MACE-MPA-0 (machine-learned potential) predicts that intermetallic FeRu3Zn2Pb2 [#107] has a lowest Γ-point phonon frequency excluding acoustic modes (imaginary reported as negative) of -27.38 cm^-1.
DFT (PBEsol) gives MgHgS2 [R3m] (+3% biaxial strain in the (0001) plane, other dimensions held) a lowest Γ-point phonon frequency excluding acoustic modes (imaginary reported as negative) of 49.20 cm^-1.
DFT (PBE) gives intermetallic MgAl [#166] a lowest Γ-point phonon frequency excluding acoustic modes (imaginary reported as negative) of 148.7 cm^-1.
MACE-MPA-0+D3(BJ) (machine-learned potential) predicts that Mg4GeSnO8 [P2/m] has a lowest Γ-point phonon frequency excluding acoustic modes (imaginary reported as negative) of 121.7 cm^-1.